First-principles data

Within SOGGA, Lu on the Sn site in kesterite Cu<sub>2</sub>ZnSnSe<sub>4</sub> (I-4) (1 in 4) is found to have a ΔE<sub>sub</sub> of -2.1 eV.